At the PBE level, Sc2BiSbSe2Te4 (space group Pm) shows a ρ of 5.562 g cm⁻³, a mean nearest-neighbour distance of 2.833 angstrom, an a of 7.283 angstrom, a lattice parameter b of 4.178 angstrom, a lattice parameter β (conventional cell) of 102.2 deg and a mean nearest-neighbour (NN) distance of antimony for a coordination number of 6 of 3.011 angstrom.
According to PBEsol, AlIn3P4 (space group P-43m) has a ρ of 4.279 g cm⁻³, a mean nearest-neighbour distance of 2.445 angstrom, an a of 5.771 angstrom, a mean nearest-neighbour (NN) distance of indium for a coordination number of 4 of 2.538 angstrom and a mean nearest-neighbour (NN) distance of aluminum for a coordination number of 4 of 2.389 angstrom.
At the PBE level, InZrN2 (space group P4/mmm) shows a ρ of 7.547 g cm⁻³, a mean nearest-neighbour distance of 2.325 angstrom, a mean nearest-neighbour (NN) distance of indium for a coordination number of 6 of 2.344 angstrom and a mean nearest-neighbour (NN) distance of zirconium for a coordination number of 6 of 2.344 angstrom.
At the PBE+D3(BJ) level, W4SnMo3S16 (space group P-6m2) shows a ρ of 6.371 g cm⁻³, a mean nearest-neighbour distance of 2.420 angstrom, an a of 6.444 angstrom, a unit-cell parameter c of 11.99 angstrom, a mean nearest-neighbour (NN) distance of molybdenum for a coordination number of 6 of 2.410 angstrom and a mean nearest-neighbour (NN) distance of tin for a coordination number of 6 of 2.522 angstrom.
At the PBE level, Ti2PbBaO6 (space group I4mm) shows a ρ of 6.258 g cm⁻³, a mean nearest-neighbour distance of 2.025 angstrom, an a of 5.501 angstrom, a unit-cell parameter c of 9.406 angstrom, a mean nearest-neighbour (NN) distance of lead for a coordination number of 4 of 2.467 angstrom and a mean nearest-neighbour (NN) distance of barium for a coordination number of 4 of 2.773 angstrom.
At the PBEsol level, Al2GaTl (space group P2/m) shows a ρ of 6.813 g cm⁻³, a mean nearest-neighbour (NN) distance of gallium for a coordination number of 12 of 3.053 angstrom and a mean nearest-neighbour (NN) distance of thallium for a coordination number of 12 of 3.053 angstrom.
At the PBEsol level, GaIn3C6N12 (space group R3) shows a ρ of 3.684 g cm⁻³, a mean nearest-neighbour distance of 1.397 angstrom, an a of 5.970 angstrom, a unit-cell parameter c of 28.66 angstrom, a mean nearest-neighbour (NN) distance of gallium for a coordination number of 6 of 2.084 angstrom and a mean nearest-neighbour (NN) distance of indium for a coordination number of 6 of 2.230 angstrom.
According to PBE, Sn3SiC4 (space group P-43m) has a ρ of 6.095 g cm⁻³, a mean nearest-neighbour distance of 2.034 angstrom, an a of 4.902 angstrom, a mean nearest-neighbour (NN) distance of silicon for a coordination number of 4 of 1.941 angstrom and a mean nearest-neighbour (NN) distance of tin for a coordination number of 4 of 2.190 angstrom.